r²SCAN+rVV10 run on monoclinic Ba2VPO7 (Cm, No. 8), neutral hydrogen interstitial defect (H_i), 33 atoms per supercell (remark: doubtful) finished: computed largest energy gap near the Fermi level = 2.362 eV
PBEsol run on monoclinic BaNpP2O8 (C2/c, No. 15), neutral neptunium vacancy (V_Np), 48 atoms per supercell finished: average outward relaxation of the first-neighbor shell around the defect = 0.265 Å, maximum displacement of a host atom from its unrelaxed position = 0.550 Å
PBEsol run on Cu2GeS3 (Cmc21), (100) surface, 11.0 Å film finished: E_vac − E_CBM = 4.2 eV
HISS run on Ag4SiSe4 (Cm), (010) surface, 8.8 Å film (remark: doubtful: it includes the strain energy of another functional's geometry) finished: E_surf = 0.2 J m-2
r2SCAN run on cubic WSTe (F-43m, No. 216), arsenic-on-sulfur substitution (As_S), sublattice concentration 1/16 (remark: doubtful: the cells may differ in a second way, such as a distortion that only some of them made, so their differences needn't come from the stated change) finished: substitution energy E_sub = 1.2 eV
PBEsol+D3 run on Cs2LaAgI6 (P-3m1), (10-10) surface, 14.5 Å film finished: ionization potential (IP) = 4.9 eV
r2SCAN run on tetragonal SrAu2Zn2 (I4/mmm, No. 139), cadmium-on-zinc substitution (Cd_Zn), dopant: Cd, 10% finished: near-Fermi-level density of states (DOS, window half-width ≈ 0.4 eV) = 0.387 states/eV per atom
HSE12s run on Sc5Se4S (Immm), (010) surface, 10.7 Å film finished: electron work function = 2.9 eV
r2SCAN run on tetragonal Ba2La4Sb3O2 (I4/mmm, No. 139) finished: lattice parameter a = 4.974 Å, length of lattice vector c = 27.32 Å, calculated density = 6.033 g cm⁻³, average nearest-neighbor distance = 2.809 Å, closest atom–atom distance = 2.524 Å
PBEsol run on monoclinic PbBiO2F (P21/m, No. 11) (remark: doubtful) finished: directionally averaged hole effective mass (harmonic mean) = 2.022 m₀
r2SCAN run on Pt9ZnSn2 (P4/mmm) finished: lattice parameter a = 3.981 Å, length of lattice vector c = 11.94 Å
LDA run on rhombohedral In8As7Sb (R3, No. 146) finished: computed E_LUMO − E_HOMO = 0.031 eV